| formula | space group | theory | result |
|---|---|---|---|
| trigonal CaZn$_{2}$(BO$_{3}$)$_{2}$ | P$\bar{3}$ | r2SCAN+rVV10 | E(VB) − E(VB−1) 0.01 eV |
| antifluorite Li$_{2}$Se | Fm$\bar{3}$m | r2SCAN shifted to the HSE06 gap | lowest photon energy with direct absorption coefficient α$_{dir}$ ≥ 10 μm⁻¹ 5.19 eV; α$_{dir}$(589 nm) 0.00 per μm; ideal PCE at 0.5 μm absorber thickness (direct transitions only) 0.0 % |
| tetragonal Na$_{5}$LuW$_{4}$O$_{16}$ | I4$_{1}$/a | r2SCAN meta-GGA | valence-band hole effective mass within the ab plane 14 m_0; hole eff. mass (c direction) 12 m_0 |
| rhombohedral ordered Mg$_{0.5}$Zn$_{0.5}$Se$_{0.5}$S$_{0.5}$ | R3m | r2SCAN meta-GGA | density of states effective mass for electrons 0.18 m_0; conduction band effective density of states N$_{c}$ at room temperature 2e+18 cm^-3; gap to the next-higher conduction band 1.58 eV; hole effective mass m$_{h}$* 0.78 m_0; density-of-states mass m$_{d}$* for holes 2.1 m_0; effective valence band density of states (300 K) 7.4e+19 cm^-3 |
| monoclinic Au$_{3}$Zn$_{7}$ | C2/m | r2SCAN meta-GGA | gold 5d density of states at the Fermi energy per eV per gold atom 0.051; zinc 3d density of states at the Fermi energy per eV per zinc atom 0.006 |
| Sr2RhH7 | C2/c | r2SCAN meta-GGA | density of states effective mass for electrons 1.9 m_0; conduction band effective density of states N$_{c}$ at room temperature 6.4e+19 cm^-3; gap to the next-higher conduction band 0.22 eV; hole effective mass m$_{h}$* 3.5 m_0; density-of-states mass m$_{d}$* for holes 4.1 m_0; effective valence band density of states (300 K) 2.1e+20 cm^-3 |
| tetragonal La$_{2}$Au$_{4}$Zn$_{3}$Al | P$\bar{4}$m2 | r2SCAN meta-GGA | ε$_{1}$ at 633 nm -9.4; ε″(633 nm) 14 |
| tetragonal Ir$_{2}$VGa | I4/mmm | r2SCAN meta-GGA | ⟨q$_{Bader}$⟩(Ir) -0.99 e; ⟨q$_{Bader}$⟩(V) 1.33 e; ⟨q$_{Bader}$⟩(Ga) 0.64 e |